Simulation summary

HSE06+D3 gives AgCdRbTe2 (I-4m2, no. 119) a calculated min. direct gap of 1.91 eV, a calculated electronic band gap Eg with SOC included of 1.59 eV, a density of 6.20 g/cm³ and a signed distance to the hull of all other phases (positive above) of -22 meV atom⁻¹. HSEsol gives KS4SnY (P-1, no. 2) (remark: without LO-TO splitting) a highest phonon wavenumber at q = 0 (without LO–TO splitting) of 321 cm⁻¹.